[transition-state theory on HSE06-D3(BJ)//r²SCAN+rVV10] a-HfO2 with an OH site density of 6.7 sites/nm², reaction O-[C4H12NSi]* + Hf(MeCp)2Me2 → O-Hf(MeCp)2Me* + [C4H12NSi]Me (Hf(MeCp)2Me2 = dimethylbis(methylcyclopentadienyl)hafnium) at a full inhibitor layer of bis(dimethylamino)dimethylsilane (bound by SiMe2(NMe2)2 + H* → SiC4H12N* + C2H7N; 1.7 per nm²), less one molecule per cell,, 1.19 nm² cell, gas at 10 Pa (remark: not checked against measurements; an unconfirmed saddle; one patch of a glass that a learned potential made; other bonds change too; with estimated vibrations): common logarithm of the net per-site reaction rate in s⁻¹ at 150 °C, competition from other reactions ignored = -25.7, common logarithm of the net per-site reaction rate in s⁻¹ at 250 °C, competition from other reactions ignored = -18.8, common logarithm of the net per-site reaction rate in s⁻¹ at 350 °C, competition from other reactions ignored = -15.9
[transition-state theory on r²SCAN+rVV10] a-Al2O3 with an OH site density of 7.2 sites/nm², reaction O-H* + WCl5 → O-WCl4* + HCl at a full inhibitor layer of aniline (bound by aniline + OH* → C6H6N* + H2O; 4.5 per nm²), less one molecule per cell,, 1.11 nm² cell, gas at 10 Pa (remark: not checked against measurements; a surface atom is drawn up, over an unknown barrier; an unconfirmed saddle; one patch of a glass that a learned potential made; the slab has a lower form; with estimated vibrations): common logarithm of the net per-site reaction rate in s⁻¹ at 250 °C, competition from other reactions ignored = -13.1, common logarithm of the net per-site reaction rate in s⁻¹ at 400 °C, competition from other reactions ignored = -10.3, common logarithm of the net per-site reaction rate in s⁻¹ at 550 °C, competition from other reactions ignored = -8.5
[transition-state theory on r²SCAN+rVV10] a-SiO2 with an OH site density of 4.1 sites/nm², reaction O-[C4H12NSi]* + Hf(NEtMe)4 → O-Hf(NEtMe)3* + [C4H12NSi]NEtMe (Hf(NEtMe)4 = tetrakis(ethylmethylamido)hafnium) at a full inhibitor layer of bis(dimethylamino)dimethylsilane (bound by SiMe2(NMe2)2 + H* → SiC4H12N* + C2H7N; 2.1 per nm²), 1.45 nm² cell, gas at 10 Pa (remark: not checked against measurements; an unconfirmed saddle; one patch of a glass that a learned potential made; the separated products may be too high; the slab has a lower form; with estimated vibrations): common logarithm of the net per-site reaction rate in s⁻¹ at 150 °C, competition from other reactions ignored = -27.4, common logarithm of the net per-site reaction rate in s⁻¹ at 250 °C, competition from other reactions ignored = -23.7, common logarithm of the net per-site reaction rate in s⁻¹ at 350 °C, competition from other reactions ignored = -21.2
[transition-state theory on HSE06-D3(BJ)//r²SCAN+rVV10] a-Ta2O5 with an OH site density of 4.7 sites/nm², reaction O-H* + MoO2Cl2 → O-MoO2Cl* + HCl at a full inhibitor layer of (dimethylamino)trimethylsilane (bound by SiMe3(NMe2) + H* → SiC3H9* + C2H7N; 3.9 per nm²), 1.27 nm² cell, gas at 10 Pa (remark: not checked against measurements; from a constrained structure, not a true saddle; one patch of a glass that a learned potential made; the constraint may raise the top; the slab has a lower form; the true top may be higher; with estimated vibrations): common logarithm of the net per-site reaction rate in s⁻¹ at 250 °C, competition from other reactions ignored = -21.5, common logarithm of the net per-site reaction rate in s⁻¹ at 400 °C, competition from other reactions ignored = -17.1, common logarithm of the net per-site reaction rate in s⁻¹ at 550 °C, competition from other reactions ignored = -14.3
[transition-state theory on HSE06-D3(BJ)//r²SCAN+rVV10] a-Si3N4 with 4.3 NH2/nm² and 4.3 NH/nm², reaction RuO4 → RuO4* (in which the surface's Si-N bond parts) at a full inhibitor layer of acetylacetone (enol) (bound by Hacac + NH2* → C5H7O2* + NH3; 3.4 per nm²), 1.16 nm² cell, gas at 10 Pa (remark: not checked against measurements; from a constrained structure, not a true saddle; its edge-sharing tetrahedra may be unusually reactive; one patch of a glass that a learned potential made; the final products' energy is unknown; the slab has a lower form; with estimated vibrations): common logarithm of the net per-site reaction rate in s⁻¹ at 150 °C, competition from other reactions ignored = -24.2, common logarithm of the net per-site reaction rate in s⁻¹ at 250 °C, competition from other reactions ignored = -19.4, common logarithm of the net per-site reaction rate in s⁻¹ at 350 °C, competition from other reactions ignored = -16.1
[transition-state theory on optB88-vdW//r²SCAN+rVV10] bare Mo(110) surface, reaction [C4H9S]* + SiH3(NiPr2) → NiPr2* + [C4H9S]SiH3 (SiH3(NiPr2) = (diisopropylamino)silane) at a full inhibitor layer of butanethiol (bound by BuSH → C4H9S* + ½ H2; 5.9 per nm²), less one molecule per cell,, 1.54 nm² cell, gas at 10 Pa (remark: not checked against measurements; from a constrained structure, not a true saddle; the final products' energy is unknown; with estimated vibrations): common logarithm of the net per-site reaction rate in s⁻¹ at 150 °C, competition from other reactions ignored = -45.0, common logarithm of the net per-site reaction rate in s⁻¹ at 250 °C, competition from other reactions ignored = -36.8, common logarithm of the net per-site reaction rate in s⁻¹ at 350 °C, competition from other reactions ignored = -31.1
[transition-state theory on r²SCAN+rVV10] bare TiN(100), reaction Ru(EtCp)2 → C14H17Ru* + H* (by C-H scission, with the H going to the surface's N; Ru(EtCp)2 = bis(ethylcyclopentadienyl)ruthenium), 1.16 nm² cell, gas at 10 Pa (remark: this method missed its lab check on sticking probabilities; crowded by its periodic images; its electronic state is in doubt; the product can fall back, so it assumes a further step that takes 1 s; with estimated vibrations): common logarithm of the net per-site reaction rate in s⁻¹ at 150 °C, competition from other reactions ignored = -9.2, common logarithm of the net per-site reaction rate in s⁻¹ at 250 °C, competition from other reactions ignored = -10.2, common logarithm of the net per-site reaction rate in s⁻¹ at 350 °C, competition from other reactions ignored = -10.8, common logarithm of the net per-site reaction rate in s⁻¹ at 450 °C, competition from other reactions ignored = -11.2
[transition-state theory on optB88-vdW//r²SCAN+rVV10] bare W(110), reaction HfCp(OMe)3 → Hf(C5H5)(OMe)2* + OMe* (HfCp(OMe)3 = (cyclopentadienyl)trimethoxohafnium) at a full inhibitor layer of acetylacetone (enol) (bound by Hacac → C5H7O2* + ½ H2; 2.7 per nm²), 1.48 nm² cell, gas at 10 Pa (remark: not checked against measurements; the product can fall back, so it assumes a further step that takes 1 s; with estimated vibrations): common logarithm of the net per-site reaction rate in s⁻¹ at 150 °C, competition from other reactions ignored = -27.8, common logarithm of the net per-site reaction rate in s⁻¹ at 250 °C, competition from other reactions ignored = -23.9, common logarithm of the net per-site reaction rate in s⁻¹ at 350 °C, competition from other reactions ignored = -22.8
[transition-state theory on HSE06-D3(BJ)//r²SCAN+rVV10] wurtzite CoO(0001) with 5.7 bridging OH per nm² (a model of cobalt's native oxide), reaction [C2H3O2]* + MoO2Cl2 → Cl* + [C2H3O2]MoO2Cl* at a full inhibitor layer of acetic acid (bound by AcOH + OH* → C2H3O2* + H2O; 5.7 per nm²), less one molecule per cell,, 1.40 nm² cell, gas at 10 Pa (remark: not checked against measurements; from a constrained structure, not a true saddle; the product can fall back, so it assumes a further step that takes 1 s; with estimated vibrations): common logarithm of the net per-site reaction rate in s⁻¹ at 250 °C, competition from other reactions ignored = -8.3, common logarithm of the net per-site reaction rate in s⁻¹ at 400 °C, competition from other reactions ignored = -6.6, common logarithm of the net per-site reaction rate in s⁻¹ at 550 °C, competition from other reactions ignored = -7.5
[transition-state theory on optB88-vdW//r²SCAN+rVV10] bare Ru(0001), reaction Ru(cymene)(chd) → C16H21Ru* + H* (by C-H scission; Ru(cymene)(chd) = (1,3-cyclohexadiene)(p-cymene)ruthenium) at a full inhibitor layer of bis(dimethylamino)dimethylsilane (bound by SiMe2(NMe2)2 → SiC6H17N2* + ½ H2; 1.9 per nm²), less one molecule per cell,, 1.57 nm² cell, gas at 10 Pa (remark: not checked against measurements; a spectator ligand has slipped on or left its metal; assumes that the H is carried off; from a constrained structure, not a true saddle; the top may be a constrained point on the way into the layer; with estimated vibrations): common logarithm of the net per-site reaction rate in s⁻¹ at 150 °C, competition from other reactions ignored = -2.5, common logarithm of the net per-site reaction rate in s⁻¹ at 250 °C, competition from other reactions ignored = -0.2, common logarithm of the net per-site reaction rate in s⁻¹ at 350 °C, competition from other reactions ignored = -0.4
[transition-state theory on r²SCAN+rVV10] bare Cu(111) surface, reaction [C4H9S]* + Ta(NMe2)5 → NMe2* + [C4H9S]Ta(NMe2)4 (Ta(NMe2)5 = pentakis(dimethylamido)tantalum) at a full inhibitor layer of butanethiol (bound by BuSH → C4H9S* + ½ H2; 6.1 per nm²), less one molecule per cell,, 1.48 nm² cell, gas at 10 Pa (remark: not checked against measurements; a surface atom is drawn up, over an unknown barrier; an inhibitor lifts off the surface, over an unknown barrier; from a constrained structure, not a true saddle; includes a rearrangement of the surface; the final products' energy is unknown; the top may be a constrained point on the way into the layer; with estimated vibrations): common logarithm of the net per-site reaction rate in s⁻¹ at 150 °C, competition from other reactions ignored = -31.7, common logarithm of the net per-site reaction rate in s⁻¹ at 250 °C, competition from other reactions ignored = -26.0, common logarithm of the net per-site reaction rate in s⁻¹ at 350 °C, competition from other reactions ignored = -22.0